DFT results

PBEsol+DMFT run on orthorhombic CaV2B6 (Immm) finished: largest paramagnetic-state d-shell local moment at long times = 0.143 μB, largest instantaneous d-electron local moment = 1.759 μB, mass enhancement factor = 1.142
PBEsol+DMFT run on triclinic Fe2Co3Pt3Ni4 (P-1) finished: largest paramagnetic-state d-shell local moment at long times = 2.602 μB, largest instantaneous d-electron local moment = 2.817 μB
PBEsol+DMFT run on hexagonal Ti5Sb3 (P6_3/mcm) finished: largest paramagnetic-state d-shell local moment at long times = 0.376 μB, largest instantaneous d-electron local moment = 1.716 μB
PBEsol+DMFT run on tetragonal MgPt2Ni(100) surface (I4/mmm), 7.8-Å-thick slab finished: largest paramagnetic-state d-shell local moment at long times = 0.752 μB, largest instantaneous d-electron local moment = 1.057 μB, mass enhancement factor = 2.523
PBEsol+DMFT run on HfNb2Se6 (C2/m) finished: largest paramagnetic-state d-shell local moment at long times = 0.226 μB, largest instantaneous d-electron local moment = 1.712 μB, mass enhancement factor = 1.146
PBEsol+DMFT run on trigonal Co2BiO6 (P-31m), neutral Co interstitial, simulation box of 27 atoms finished: largest paramagnetic-state d-shell local moment at long times = 0.152 μB, largest instantaneous d-electron local moment = 1.233 μB
PBEsol+DMFT run on cubic Fe3Pt (Pm-3n), Ni-for-Pt substitution, substituted fraction x = 1/8 finished: largest paramagnetic-state d-shell local moment at long times = 2.223 μB, largest instantaneous d-electron local moment = 2.593 μB
PBEsol+DMFT run on orthorhombic Nb2WVS8 (Pmm2) finished: largest paramagnetic-state d-shell local moment at long times = 0.376 μB, largest instantaneous d-electron local moment = 1.832 μB
PBEsol+DMFT run on orthorhombic ordered Rh4Ni3Sn0.5Ge0.5 (Cmmm) finished: largest paramagnetic-state d-shell local moment at long times = 0.259 μB, largest instantaneous d-electron local moment = 1.230 μB, mass enhancement factor = 1.489
PBEsol+DMFT run on tetragonal V4CrIr5(110) surface (P4/mmm), 7.6-Å-thick slab finished: largest paramagnetic-state d-shell local moment at long times = 1.729 μB, largest instantaneous d-electron local moment = 2.692 μB, mass enhancement factor = 1.532
PBEsol+DMFT run on ReB2-type RuB2 (P63/mmc), (10-10) surface, 5.0 Å film finished: largest paramagnetic-state d-shell local moment at long times = 0.138 μB, largest instantaneous d-electron local moment = 1.521 μB, mass enhancement factor = 1.157
PBEsol+DMFT run on orthorhombic ScMnGe (Pnma) (remark: not the ground state) finished: largest paramagnetic-state d-shell local moment at long times = 3.196 μB, largest instantaneous d-electron local moment = 3.430 μB